r2SCAN meta-GGA run on copper dialuminide (CuAl₂) in #140, interstitial I atom, most stable site, I next to 8 Al and 4 Cu, host Al displaced off the lattice sites, I taken from I2 gas (remark: not checked against measurements; the small cell strains the interstitial, raising its energy) finished: E_sol (no ZPE) = 4.58 eV, solution energy E_sol including zero-point energy = 4.60 eV
RPBE on r²SCAN geometries run on Ti2N in P42/mnm, Al on N's site (remark: not checked against measurements) finished: heat of solution of aluminum (references: bulk Al, N₂) = 6.79 eV
rev-vdW-DF2 on r²SCAN+rVV10 geometries run on TiO₂ glass, one H2O molecule, at one cell's lowest site, centred 2.18 Å from the nearest atom of the undisturbed glass, closest contact H to O 1.60 Å (remark: not checked against measurements; a learned potential made the glass; for the intact gas, which may also react with the glass) finished: gas insertion energy E_ins (w.r.t. the free gas, negative for binding) = -0.37 eV
optB86b-vdW on r²SCAN geometries run on zirconium diboride (ZrB₂) in #191, interstitial Mo atom (remark: not checked against measurements; may not be converged with the cell's size; it pushes an atom of B off its site) finished: solution energy of Mo relative to bulk Mo = 11.94 eV
r²SCAN on r²SCAN+rVV10 geometries run on hydrogenated amorphous silicon carbide (a-SiC:H, 42 at.% H, Si₄₀C₄₄H₆₀ cell), one CH4 molecule, at one cell's lowest site, centred 1.65 Å from the nearest atom of the undisturbed glass, closest contact H to H 1.92 Å (remark: not checked against measurements; the glass is a bond-switching model) finished: gas insertion energy E_ins (w.r.t. the free gas, negative for binding) = 0.70 eV
PBEsol on rescaled r²SCAN geometries run on Ta2N in P-31m, Cl trapped at a vacancy of N, the lowest of the inequivalent N sites, Cl next to 6 Ta, including the vacancy's formation, Cl taken from HCl with release of H2, removed N referred to the pure element (remark: not checked against measurements) finished: E_sol (no ZPE) = 6.91 eV, E_sol incl. r2SCAN ZPE = 6.93 eV
r²SCAN on r²SCAN+rVV10 geometries run on GeS₂ glass, one Ar atom, at one cell's lowest site, centred 3.25 Å from the nearest atom of the undisturbed glass, closest contact Ar to Ge 3.40 Å (remark: not checked against measurements; a learned potential made the glass) finished: gas insertion energy E_ins (w.r.t. the free gas, negative for binding) = 0.03 eV
DD-PBE0 on r²SCAN geometries run on an extra K atom in organosilicate glass (SiCOH) with one methyl group to three Si, charge +1, Fermi level at mid-gap, mean over cells' lowest sites (remark: not checked against measurements; the glass is a bond-switching model) finished: E_sol vs. isolated K atom = -3.21 eV
DD-PBE0 on r²SCAN geometries run on interstitial Mg atom in densified a-SiO₂, charge +1, Fermi level at mid-gap, mean over cells' lowest sites (remark: not checked against measurements; the glass is a bond-switching model; charge or spin leaves the guest in some cells) finished: E_sol vs. isolated Mg atom = -1.27 eV
r2SCAN meta-GGA run on aluminum (Al) in #225, N bound to a monovacancy, N next to 4 Al, including the vacancy's formation, N taken from NH3 with release of H2 (remark: not checked against measurements; a site further from the vacancy may bind it more) finished: E_sol (no ZPE) = 0.95 eV, solution energy E_sol including zero-point energy = 0.54 eV
r²SCAN+rVV10 on rescaled r²SCAN geometries run on OsAl in Pm-3m, interstitial F, most stable site, F next to 2 Al and 2 Os, F taken from F2 gas (remark: not checked against measurements) finished: E_sol (no ZPE) = 1.11 eV, E_sol incl. r2SCAN ZPE = 1.14 eV
PBE0-D3(BJ) on r²SCAN+rVV10 geometries run on organosilicate glass (SiCOH) with one methyl group to each Si (modelled as Si22C22O33H66), one CH4 molecule, at one cell's lowest site, centred 2.48 Å from the nearest atom of the undisturbed glass, closest contact H to H 2.23 Å (remark: not checked against measurements; the glass is a bond-switching model) finished: gas insertion energy E_ins (w.r.t. the free gas, negative for binding) = -0.22 eV
rev-vdW-DF2 on r²SCAN+rVV10 geometries run on Si₄O₅N₂ glass, one Ar atom, at one cell's lowest site, centred 3.15 Å from the nearest atom of the undisturbed glass, closest contact Ar to O 3.17 Å (remark: not checked against measurements; a learned potential made the glass) finished: gas insertion energy E_ins (w.r.t. the free gas, negative for binding) = -0.23 eV
r²SCAN on r²SCAN+rVV10 geometries run on hydrogenated amorphous silicon carbonitride (SiCN:H) with 21% H (modelled as Si46N32C26H28), one Kr atom, at one cell's lowest site, centred 2.22 Å from the nearest atom of the undisturbed glass, closest contact Kr to H 2.28 Å (remark: not checked against measurements; the glass is a bond-switching model) finished: gas insertion energy E_ins (w.r.t. the free gas, negative for binding) = 0.69 eV
r2SCAN meta-GGA run on WN in Pm-3m, Au on W's site, rich limits set by the pure elements or spontaneous vacancies, ignoring other compounds (remark: not checked against measurements) finished: solution energy of Au under W-rich conditions, relative to bulk Au = 5.24 eV, solution energy of Au under N-rich conditions, relative to bulk Au = 4.28 eV
r²SCAN+rVV10 on r²SCAN geometries run on one Cd interstitial in carbon-doped oxide (SiCOH) with one in four bridges being CH₂, charge 0, mean over cells' lowest sites (remark: not checked against measurements; the glass is a bond-switching model) finished: solution energy relative to bulk Cd = 0.94 eV, E_sol vs. isolated Cd atom = -0.39 eV